DFT results

HSEsol predicts that a (110) thin film of Ba5GaMg4 (thickness ≈ 9 Å, indexed as {110} in the underlying cubic cell) has a density of states within about 0.2 eV of the Fermi energy of 0.843 states/eV per atom.

r2SCAN meta-GGA gives the (110) face of NbPd2 (space group No. 139) (7.1 Å thick) a density of states within about 0.2 eV of the Fermi energy of 0.751 states/eV per atom.

r2SCAN meta-GGA gives the (010) face of Bi2CaMn2 (space group No. 11) (6.1 Å thick) (remark: not the ground state) a density of states within about 0.2 eV of the Fermi energy of 0.556 states/eV per atom, a spin polarization near the Fermi level of 3.86 % and a maximum site-projected spin moment of 4.014 Bohr magnetons.

DFT (PBEsol) predicts that Co5CrGa4 (space group No. 123) has a density of states within about 0.2 eV of the Fermi energy of 0.621 states/eV per atom, a spin polarization near the Fermi level of 51.56 % and a maximum site-projected spin moment of 1.427 Bohr magnetons.

HSE06 hybrid DFT predicts that the (110) face of Au4PtSc5 (space group No. 123) (9.4 Å thick) (remark: doubtful) has a density of states within about 0.2 eV of the Fermi energy of 0.554 states/eV per atom.

HSE06 hybrid DFT predicts that the (11-20) face of BaGa2MgZn2 (space group No. 164) (8.8 Å thick) has a density of states within about 0.2 eV of the Fermi energy of 0.449 states/eV per atom.

HISS predicts that the (11-20) face of CaPPt (space group No. 187) (4.0 Å thick) has a density of states within about 0.2 eV of the Fermi energy of 0.348 states/eV per atom.

BLYP gives the (110) surface of HfPd2Au (space group P4/mmm) (4.8 Å film) (remark: doubtful) a density of states within about 0.2 eV of the Fermi energy of 0.455 states/eV per atom.

DFT (PBEsol) predicts that the (110) face of CuGaHfSc (space group No. 216) (6.9 Å thick) has a density of states within about 0.2 eV of the Fermi energy of 1.060 states/eV per atom and a maximum site-projected spin moment of 0.001 Bohr magnetons.

DFT (PBEsol) gives the (100) surface of LaPtPdGa2 (space group P4/nmm) (6.5 Å film) a density of states within about 0.2 eV of the Fermi energy of 0.627 states/eV per atom.

rev-vdW-DF2 gives the (001) face of Au4Cu4Ge (space group No. 139) (5.7 Å thick) (remark: doubtful) a density of states within about 0.2 eV of the Fermi energy of 0.222 states/eV per atom.

HSE06 hybrid DFT gives a (0001) thin film of Cu3Mg3Y (~9 Å thick, indexed on the ordered crystal's axes, outermost Mg replaced by Cd) a density of states within about 0.2 eV of the Fermi energy of 0.444 states/eV per atom.

r2SCAN meta-GGA gives the (100) face of AsTiV (space group No. 129) (7.1 Å thick) a density of states within about 0.2 eV of the Fermi energy of 0.674 states/eV per atom.

r2SCAN+rVV10 gives the (10-11) face of Co2Sn4Zn (space group No. 166) (3.6 Å thick) (remark: doubtful) a density of states within about 0.2 eV of the Fermi energy of 0.766 states/eV per atom.

r2SCAN+SOC gives the (100) face of GePdPt (space group No. 119) (4.0 Å thick) (remark: doubtful) a density of states within about 0.2 eV of the Fermi energy of 0.472 states/eV per atom.

HSE06 hybrid DFT gives a (110) film of ScPd (about 9 Å thick, with Hf for the outermost Sc) a density of states within about 0.2 eV of the Fermi energy of 0.649 states/eV per atom.

DFT (PBEsol) predicts that the (110) face of Ag3Ga2Sr (space group No. 12) (12.4 Å thick) has a density of states within about 0.2 eV of the Fermi energy of 0.499 states/eV per atom.

DFT (PBEsol) predicts that the (110) surface of RuPt (space group P4/mmm) (7.6 Å film) has a density of states within about 0.2 eV of the Fermi energy of 1.549 states/eV per atom.

MGGAC predicts that the (100) face of NiPt2W (space group No. 139) (5.7 Å thick) has a density of states within about 0.2 eV of the Fermi energy of 1.103 states/eV per atom.

DFT-LDA gives the (11-20) face of Ag6Cu (space group No. 148) (7.5 Å thick) (remark: doubtful) a density of states within about 0.2 eV of the Fermi energy of 0.262 states/eV per atom.

HISS predicts that Mg2Sr3 (space group No. 123) has a density of states within about 0.2 eV of the Fermi energy of 0.857 states/eV per atom.

TM predicts that SrAgCu (space group P-6m2) has a density of states within about 0.2 eV of the Fermi energy of 0.392 states/eV per atom and a ⟨vF⟩ of 7.192 10⁵ m/s.

DFT (PBEsol) gives the (11-20) face of Ni3Sn2Zr2 (space group No. 160) (4.3 Å thick) a density of states within about 0.2 eV of the Fermi energy of 1.192 states/eV per atom.

rev-vdW-DF2 predicts that the (100) face of B2CIr2La (space group No. 139) (3.8 Å thick) (remark: doubtful) has a density of states within about 0.2 eV of the Fermi energy of 0.671 states/eV per atom.